Computed values

reaction Mo((CH3)3CN)2(N(CH3)2)2* → Mo((CH3)3CN)2(N(CH3)2)* + N(CH3)2* on Mo(110) precovered with 3.4 C2H5 per nm², in-plane cell area 1.75 nm² by harmonic transition-state theory on optB88-vdW//rev-vdW-DF2 (remark: the same calculation in rev-vdW-DF2 missed its lab check on clean surfaces' barriers; the layer rearranges into a higher form than its reference, and a lower one may exist; the barrier may be too high, as the path starts above the reactants' lowest state; may be too fast, as any rise to the separated fragments isn't counted) => log10 kf(200 °C) in s⁻¹ 8.3, log10 kf(300 °C) in s⁻¹ 9.3, log10 kf(400 °C) in s⁻¹ 10.0
surface reaction Ta(NH)Cl₄(a) → TaNCl₄(a) + H(a) on the N termination of ε-TaN(101̄1) by harmonic transition-state theory on rev-vdW-DF2 (remark: this method missed its lab check on barriers; a bond is so stretched that an adsorbate may be little more than its pieces; the barrier may be far too high, as the path may not begin at the reactant's lowest pose) => log10 kf(200 °C) in s⁻¹ -6.9, log10 kf(300 °C) in s⁻¹ -3.5, log10 kf(400 °C) in s⁻¹ -1.2
Al(C₂H₅)F₂(ads) → Al(C₂H₅)F(ads) + F(ads) on Al-terminated γ-TiAl(110) by harmonic transition-state theory on r2SCAN+rVV10//rev-vdW-DF2 (remark: the same calculation in rev-vdW-DF2 missed its lab check on barriers; the slab's lower magnetic state isn't used) => log10 kf(200 °C) in s⁻¹ 5.6, log10 kf(300 °C) in s⁻¹ 6.9, log10 kf(400 °C) in s⁻¹ 7.8, base-10 logarithm of the per-site reverse rate constant in s⁻¹ at 300 °C and unit coverages 10.8, base-10 logarithm of the reactive sticking coefficient at 300 °C 0.0
reaction Ru(C6H6)(chd)* → Ru(cyclo[CCHCHCHCHCH])(chd)* + H* on Ru(0001) precovered with 7.5 O per nm², 1.59 nm² cell, chd: 1,3-cyclohexadiene by harmonic transition-state theory on rev-vdW-DF2 (remark: this method missed its lab check on clean surfaces' barriers; the barrier may be too high, as the path starts above the reactants' lowest state; may be too fast, as any rise to the separated fragments isn't counted) => log10 kf(200 °C) in s⁻¹ 5.0, log10 kf(300 °C) in s⁻¹ 6.5, log10 kf(400 °C) in s⁻¹ 7.5
Ir(CH₂CHCH₂)_ads → Ir_ads + CH₂CHCH₂_ads on iridium (211) by harmonic transition-state theory on optB88-vdW//rev-vdW-DF2 (remark: the same calculation in rev-vdW-DF2 missed its lab check on barriers) => log10 kf(200 °C) in s⁻¹ 1.8, log10 kf(300 °C) in s⁻¹ 3.7, log10 kf(400 °C) in s⁻¹ 5.0, base-10 logarithm of the per-site reverse rate constant in s⁻¹ at 300 °C and unit coverages 1.8
acac loss from adsorbed SiI₂OC(CH₃)(CHC(CH₃)(O)), giving acac* + SiI₂*, on Ni/Si-terminated NiSi(111), acac: acetylacetonate by harmonic transition-state theory on r2SCAN+rVV10//rev-vdW-DF2 (remark: the same calculation in rev-vdW-DF2 missed its lab check on barriers) => log10 kf(200 °C) in s⁻¹ 3.8, log10 kf(300 °C) in s⁻¹ 5.6, log10 kf(400 °C) in s⁻¹ 6.8
Cl loss from adsorbed MoONCl to give MoON* and Cl* on β-Mo₂N(001) with Mo/N termination by harmonic transition-state theory on rev-vdW-DF2 (remark: this method missed its lab check on barriers) => log10 kf(200 °C) in s⁻¹ 6.8, log10 kf(300 °C) in s⁻¹ 7.8, log10 kf(400 °C) in s⁻¹ 8.5, base-10 logarithm of the per-site reverse rate constant in s⁻¹ at 300 °C and unit coverages 10.7
reaction AlH(CH3)2* → Al(CH3)2* + H* on Al-terminated θ-CuAl2(001) precovered with 6.8 CH3 per nm², in-plane cell area 1.46 nm² by harmonic transition-state theory on RPBE//rev-vdW-DF2 (remark: the surface itself rearranges; the layer rearranges into a higher form than its reference, and a lower one may exist; the barrier may be too high, as the path starts above the reactants' lowest state; the reactant is unbound in this method, so this means little) => log10 kf(200 °C) in s⁻¹ 5.6, log10 kf(300 °C) in s⁻¹ 6.9, log10 kf(400 °C) in s⁻¹ 7.8
the reaction Rh(acac)(CO)2* → Rh(acac)(CO)* + CO* on Rh(111) precovered with 5.1 H per nm², 1.57 nm² cell, acac: acetylacetonate by harmonic transition-state theory on optB88-vdW//rev-vdW-DF2 (remark: the same calculation in rev-vdW-DF2 missed its lab check on clean surfaces' barriers; may be too fast, as any rise to the separated fragments isn't counted) => log10 kf(200 °C) in s⁻¹ 10.1, log10 kf(300 °C) in s⁻¹ 10.6, log10 kf(400 °C) in s⁻¹ 11.0, log10(reaction probability per collision from the gas) at 300 °C, site blocking by the layer ignored 0.0
reaction H2* + F* → HF* + H* on Si-terminated C49-TiSi2(021) (axes a < c < b) by harmonic transition-state theory on r2SCAN+rVV10//rev-vdW-DF2 (remark: the same calculation in rev-vdW-DF2 missed its lab check on barriers) => log10 of the site-normalized forward rate constant in s⁻¹ at unit coverages, 200 °C -3.6, log10 of the site-normalized forward rate constant in s⁻¹ at unit coverages, 300 °C -1.4, log10 of the site-normalized forward rate constant in s⁻¹ at unit coverages, 400 °C 0.1, base-10 logarithm of the per-site reverse rate constant in s⁻¹ at 300 °C and unit coverages 7.7
the reaction CH2C* → CH2* + C* on Co(0001) by harmonic transition-state theory on rev-vdW-DF2 (remark: this method missed its lab check on barriers) => log10 kf(200 °C) in s⁻¹ -1.7, log10 kf(300 °C) in s⁻¹ 0.9, log10 kf(400 °C) in s⁻¹ 2.7, base-10 logarithm of the per-site reverse rate constant in s⁻¹ at 300 °C and unit coverages 5.9
HF* → F* + H* on Al/Co-terminated CoAl(110) by harmonic transition-state theory on RPBE//rev-vdW-DF2 => log10 kf(200 °C) in s⁻¹ 9.5, log10 kf(300 °C) in s⁻¹ 9.9, log10 kf(400 °C) in s⁻¹ 10.1, base-10 logarithm of the per-site reverse rate constant in s⁻¹ at 300 °C and unit coverages 1.7, base-10 logarithm of the reactive sticking coefficient at 300 °C -3.2
the reaction cyclo[CH2CH2CH2CH2CH2CH2]* → cyclo[CH2CH2CH2CH2CH2CH]* + H* on Si-terminated tetragonal MoSi2(112) by harmonic transition-state theory on rev-vdW-DF2 (remark: this method missed its lab check on barriers) => log10 kf(200 °C) in s⁻¹ -0.7, log10 kf(300 °C) in s⁻¹ 1.5, log10 kf(400 °C) in s⁻¹ 3.1, base-10 logarithm of the per-site reverse rate constant in s⁻¹ at 300 °C and unit coverages -4.7, base-10 logarithm of the reactive sticking coefficient at 300 °C -10.1
RhF₆* → RhF₅* + F* step on the Si-terminated RhSi(011) slab (MnP prototype, axes b < a < c) by harmonic transition-state theory on rev-vdW-DF2 (remark: this method missed its lab check on barriers; it probably has a faster way to split) => log10 kf(200 °C) in s⁻¹ 10.6, log10 kf(300 °C) in s⁻¹ 11.0, log10 kf(400 °C) in s⁻¹ 11.3, base-10 logarithm of the per-site reverse rate constant in s⁻¹ at 300 °C and unit coverages -12.9, base-10 logarithm of the reactive sticking coefficient at 300 °C 0.0
the reaction Al(Me-amd)(C2H5)* → Al(Me-amd)* + C2H5* on Al-terminated RuAl(100), Me-amd: N,N'-dimethylacetamidinate by harmonic transition-state theory on rev-vdW-DF2 (remark: this method missed its lab check on barriers) => log10 kf(200 °C) in s⁻¹ 1.7, log10 kf(300 °C) in s⁻¹ 3.8, log10 kf(400 °C) in s⁻¹ 5.3, base-10 logarithm of the per-site reverse rate constant in s⁻¹ at 300 °C and unit coverages 5.8
bimolecular surface reaction of AlH₃Cl and WCl₄ adsorbates to WHCl₄ and AlH₂Cl adsorbates on the (110) face of tungsten by harmonic transition-state theory on RPBE//rev-vdW-DF2 (remark: only an estimate, as no saddle converged) => log10 of the site-normalized forward rate constant in s⁻¹ at unit coverages, 200 °C 4.9, log10 of the site-normalized forward rate constant in s⁻¹ at unit coverages, 300 °C 6.3, log10 of the site-normalized forward rate constant in s⁻¹ at unit coverages, 400 °C 7.3, base-10 logarithm of the per-site reverse rate constant in s⁻¹ at 300 °C and unit coverages 4.5
removal of one Cl from adsorbed cyclopentadienyltitanium trichloride by AlCl₂* to give CpTiCl2* and AlCl₃* on Al-terminated Al₃Ti(110) by harmonic transition-state theory on rev-vdW-DF2 (remark: this method missed its lab check on barriers; the path may rise further; only an estimate, as no saddle converged) => log10 of the site-normalized forward rate constant in s⁻¹ at unit coverages, 200 °C 10.9, log10 of the site-normalized forward rate constant in s⁻¹ at unit coverages, 300 °C 11.1, log10 of the site-normalized forward rate constant in s⁻¹ at unit coverages, 400 °C 11.3, base-10 logarithm of the per-site reverse rate constant in s⁻¹ at 300 °C and unit coverages 3.2
loss of one H atom from adsorbed CH₃NC(CH₃)NCH to the Co/Si-terminated CoSi(100) surface, leaving CH₃NC(CH₃)NC* and H* by harmonic transition-state theory on optB88-vdW//rev-vdW-DF2 (remark: the same calculation in rev-vdW-DF2 missed its lab check on barriers; the saddle has no imaginary mode on a rigid slab; a much lower path may exist) => log10 kf(200 °C) in s⁻¹ 1.5, log10 kf(300 °C) in s⁻¹ 3.5, log10 kf(400 °C) in s⁻¹ 4.9, base-10 logarithm of the per-site reverse rate constant in s⁻¹ at 300 °C and unit coverages 6.9